DFT results

hybrid DFT (HSE06) predicts that a (100) film of Al2CaTe4 (about 12 Å thick, orientation given in the ordered crystal's axes, with sulfur in place of the outermost tellurium) has an electron affinity of 3.39 eV.
LC-ωPBE gives a neutral Te-site vacancy (V(Te)) (site 2 of 3) in Mo2Te6W [P-6m2] (36-atom simulation cell) a calculated widest gap near the Fermi level of 4.782 eV and a calculated gap between filled and empty levels of 4.782 eV.
r2SCAN+rVV10 gives a sheet of Hf3S2Se8Zr2 [Cm] (1 ML) an electron affinity of 5.08 eV.
hybrid DFT (HSE06) gives a (1 0 0)-oriented AuIn2Ni2 surface [P4/mbm] (film thickness 6.9 Å) (remark: doubtful: the k-mesh, or the interpolation on it, may be too coarse) a work function of 4.09 eV.
GAM predicts that a neutral Cl interstitial in TlCdCrCl6 [P312] (27-atom cell) has a net spin moment of the cell of 8 μB and a largest spin moment on one atom of 3.048 μB.
hybrid DFT (HSE06) predicts that ordered Cs0.5Li0.5Br [Immm] has a calculated band gap of 5.45 eV.
DFT-PBEsol gives AlCu4Ga3Y2 [Amm2] a formation energy of -0.44 eV/atom.
hybrid DFT (HSE06) gives a (10-10) film of MgCd2S3 (about 10 Å thick ({211} on the underlying cubic axes), with Mn for the outermost Cd) an electron affinity of 3.86 eV.